Computed values

Task: estimate the DFT (r2SCAN) result for a free-standing (111) slab, 1.24 nm thick, of titanium disilicide (TiSi₂) (Fddd) (shortest axis a, longest axis c, slab of 20 atomic planes terminated by Si on both sides, cut 0.28 Å above the next Si plane, top face carrying an ordered Cl layer at 4.4 atoms nm⁻²) (remark: not checked against measurements; for the clean film: partly reconstructed from the ideal cut).
Answer: surface binding energy per adsorbed Cl atom with respect to ½ Cl₂ (negative if favourable, not ZPE-corrected) -2.00 eV

Q: What does RPBE on rescaled r2SCAN geometries give for a free-standing (100) slab, 1.22 nm thick, of AlPt (P2₁3) (10-atomic-layer slab, both surfaces Al/Pt-terminated and cut 0.92 Å above the next Al/Pt layer, ordered Cl adlayer on the top surface at 4.2 atoms/nm²) (remark: not checked against measurements)?
A: The surface binding energy per adsorbed Cl atom with respect to ½ Cl₂ (negative if favourable, not ZPE-corrected) is -1.80 eV.